Computed values

| Compound | Symmetry | expt. | Functional | Result |
|---|---|---|---|---|
| Pd₃InSn₂ | P2₁/m, no. 11 | - | DFT-r2SCAN | computed energy gap 0.00 eV |
| KNdP₄O₁₂ | C2/c, no. 15 | KNdP4O12 (monoclinic, P21): refractive index 1.6 | r2SCAN shifted to the HSE06 gap | refractive index n_b at 589 nm 1.60; refractive index at 589 nm in a direction 9° from the a axis 1.61; refractive index n for 589 nm light polarised almost normal to the a–b plane 1.63 |
| Ti₆TaMo₂ | C2/m, no. 12 | - | DFT-r2SCAN | density of states at the Fermi level 1.15 per eV per atom |
| Ce₂OsRhAs₂O₂ | P4̄m2, no. 115 | - | DFT-r2SCAN | average Bader volume of Ce 18.2 Å3; average Bader volume of Os 19.7 Å3; average Bader volume of Rh 17.4 Å3; average Bader volume of As 19.9 Å3; average Bader volume of O 12.7 Å3 |
| PaHTeSe | R3m, no. 160 | - | r2SCAN+rVV10 | in-plane (ab) electron effective mass 4.0 m_e |
| Sc₃TaRh₁₂ | P4/mmm, no. 123 | - | DFT-r2SCAN | V_zz(Ta) -1.32 ×10²¹ V/m²; EFG asymmetry (Ta) 0.00; size of the Ta NMR quadrupolar coupling C_Q 101 MHz; position of the highest-frequency peak in the tantalum NQR spectrum 21.7 MHz |
| K₂Dy₄Cu₄S₉ | C2/m, no. 12 | - | DFT-r2SCAN | effective mass of holes in the b direction 0.53 m_e; hole mass m_h at 2 degrees from [101̄] 2.0 m_e; hole mass m_h at 7 degrees from [101] 2.7 m_e |
| HfZr₂AuN | P4/mmm, no. 123 | - | DFT-r2SCAN | DOS at the Fermi level (SOC included) 0.55 per eV per atom |